DFT results

zinc-blende-type GaN alloyed with Be and Zr at cation fractions of 25% and 25%, respectively, fully relaxed, single Ga24Be12Zr12N48 SQS; HSE06 on r2SCAN+rVV10 geometries (remark: not checked against measurements); energy relative to the wurtzite phase: 93.8 meV per formula unit